Computed values

rev-vdW-DF2 predicts that conversion of surface-bound cyclo[CH(O)CHCH₂CH₂CHCH] to cyclo[CH(O)CHCH₂CHCHCH] by O adatoms, with OH* as co-product, on Rh(211) (remark: not checked against measurements) has a reaction energy with each species adsorbed separately of -0.66 eV.

r²SCAN+rVV10 gives the reaction [C4H10O3P]H* + MoO2Cl2 → [C4H10O3P]MoOCl2(OH)* at a full inhibitor layer of butylphosphonic acid (bound by BuPO3H2 → PC4H10O3* + ½ H2; 5.7 per nm²) on bare (0001) face of ruthenium (1.57 nm² surface unit cell) (remark: not checked against measurements; a chelated product may be lower; a product has no bond to the surface, and might desorb; the reference layer relaxed to a lower form) a final-state energy with products adsorbed, relative to reactants at infinite separation of 0.15 eV.

rev-vdW-DF2//r²SCAN+rVV10 predicts that the reaction O-H* + MoCl5 → O-MoCl4* + HCl at a full inhibitor layer of bis(dimethylamino)dimethylsilane (bound by SiMe2(NMe2)2 + H* → SiC4H12N* + C2H7N; 1.4 per nm²) on Cu2O(100) with 5.6 bridging OH per nm² (a model of copper's native oxide) (1.43 nm² cell) (remark: not checked against measurements) has a final-state energy with products adsorbed, relative to reactants at infinite separation of -1.66 eV and a reaction energy from the separated reactants to the separated products of -1.24 eV.

optB88-vdW//rev-vdW-DF2 predicts that the reaction SiH* → H* + Si* on Mo(321) (remark: not checked against measurements) has a reaction energy with each species adsorbed separately of -0.70 eV.

RPBE//rev-vdW-DF2 predicts that acac ligand loss from AlH₂(acac)* to give AlH₂* and acac* on IrAl(110) with Al/Ir termination (acac: acetylacetonate) (remark: this method puts whole depositions too far uphill; a bond is so stretched that an adsorbate may be little more than its pieces) has a reaction energy with each species adsorbed separately of 2.27 eV.

optB88-vdW//rev-vdW-DF2 predicts that Ta(NH)Cl₃* dissociation to Ta(NH)Cl₂* + Cl* over ε-TaN(101̄1) with N termination (remark: this method puts whole depositions too far uphill) has a reaction energy with each species adsorbed separately of -0.97 eV.

r²SCAN+rVV10 gives the reaction N-H* + MoOCl4 → N-MoOCl3* + HCl on NH₂/OH/NH-terminated amorphous Si₂N₂O (1.7, 3.4 and 3.4 groups/nm², respectively) (1.18 nm² surface unit cell) (remark: not checked against measurements; its edge-sharing tetrahedra may be unusually reactive; one patch of a glass that a learned potential made; other bonds change too; the slab has a lower form) a final-state energy with products adsorbed, relative to reactants at infinite separation of -0.46 eV, a reaction energy from the separated reactants to the separated products of -0.17 eV and a by-product desorption energy of 0.29 eV.

optB88-vdW//rev-vdW-DF2 gives the reaction AlHCl* → AlCl* + H* on Al-terminated Al3Ta(110) (remark: this method puts whole depositions too far uphill) a reaction energy with each species adsorbed separately of 0.62 eV.

r²SCAN+rVV10//rev-vdW-DF2 predicts that the reaction cyclo[C(CH2CH3)CH2CH2CHCH]* → EtCpH* + H* on Al/Co-terminated CoAl(110) (EtCpH: 1-ethylcyclopentadiene) (remark: not checked against measurements; the slab's lower magnetic state isn't used) has a reaction energy with each species adsorbed separately of -0.88 eV.

optB88-vdW//rev-vdW-DF2 gives CH₂N(C)CH₂* decomposition to CH₂NC* + CH₂* on an Ni-terminated δ-Ni₂Si(100) slab with axes labelled so that b < a < c (remark: not checked against measurements) a reaction energy with each species adsorbed separately of -0.31 eV.

RPBE//rev-vdW-DF2 predicts that the reaction TiCpCl* → Ti(Cp)* + Cl* on N/Ti-terminated TiN(100) (remark: this method puts whole depositions too far uphill) has a reaction energy with each species adsorbed separately of 0.75 eV.

RPBE//rev-vdW-DF2 predicts that the surface reaction CH₃NH_ads → CH₃_ads + NH_ads at the Al/Ni-terminated (110) surface of NiAl (remark: not checked against measurements) has a reaction energy with each species adsorbed separately of 0.16 eV.

r²SCAN+rVV10//rev-vdW-DF2 predicts that the reaction Ru(cyclo[CCHCHCHCH])* → Ru* + cyclo[CCHCHCHCH]* on Al-terminated RuAl(100) (remark: this method puts whole depositions too far uphill) has a reaction energy with each species adsorbed separately of 1.19 eV.

r²SCAN+rVV10 predicts that the reaction [C2H2N3]* + HfCp(NMe2)3 → NMe2* + [C2H2N3]Hf(C5H5)(NMe2)2 (HfCp(NMe2)3 = (cyclopentadienyl)tris(dimethylamido)hafnium) at a full inhibitor layer of 1,2,4-triazole (bound by triazole + NH2* → C2H2N3* + NH3; 3.4 per nm²) on non-crystalline Si₃N₄ with 4.3 surface NH₂ and 4.3 surface NH per square nanometer (1.16 nm² surface unit cell) (remark: not checked against measurements; its edge-sharing tetrahedra may be unusually reactive; one patch of a glass that a learned potential made; the separated products may be too high; the slab has a lower form) has a reaction energy from the separated reactants to the separated products of -0.89 eV.

rev-vdW-DF2//r²SCAN+rVV10 predicts that the reaction [C2H3O2]* + MoO2Cl2 → Cl* + [C2H3O2]MoO2Cl at a full inhibitor layer of acetic acid (bound by AcOH + OH* → C2H3O2* + H2O; 3.4 per nm²) on amorphous SiO2 with 4.1 OH per nm² (1.45 nm² cell) (remark: not checked against measurements; one patch of a glass that a learned potential made; the slab has a lower form) has a reaction energy from the separated reactants to the separated products of 0.26 eV.

optB88-vdW//r²SCAN+rVV10 gives the reaction O-H* + HfCl4 → O-HfCl3* + HCl at a full inhibitor layer of aniline (bound by aniline + OH* → C6H6N* + H2O; 2.3 per nm²) on hydroxylated monoclinic ZrO2(-111), with 4.5 bridging OH per nm² (1.33 nm² cell) (remark: not checked against measurements; the separated products may be too high) a reaction energy from the separated reactants to the separated products of -1.22 eV.